DFT results

| formula | case | method | remark | solute segregation energy to the energetically preferred site from a substitutional site in bulk CuAl₂ (negative if bound) [eV] |
|---|---|---|---|---|
| Cu-site W at the symmetric tilt grain boundary with (112) boundary plane and [11̄0] tilt axis in θ-CuAl₂ | one solute per 0.83 nm² of boundary area | RPBE | not checked against measurements | -0.71 |